Task: estimate the r²SCAN result for interfacial Ag in the Ru(0001)/Ti(0001) coincidence cell (1.01 nm² of interface per solute atom, supercell with 16:13 surface cells, rotation angle 13.9°, in-plane strains in Ti of 2.2% and 2.2%) (remark: not checked against measurements; an idealized interface, with no sites tried inside the Ti; a lower structure may exist; the conductor would break within itself first).
Answer: free-surface segregation energy from a substitutional site in bulk Ru (negative if bound) (solute on the Ru fracture surface) -1.92 eV